DFT results

When the surface step Ru(CH2CHCH2)* + O* → Ru* + CH2CHCH2O* on the Ru(0001) surface is calculated with optB88-vdW//rev-vdW-DF2 (remark: the same calculation in rev-vdW-DF2 missed its lab check; the saddle is only one stage's, and another may be higher; DFT didn't follow the whole path), the activation energy Ea (reference: reactants adsorbed separately) is 2.04 eV.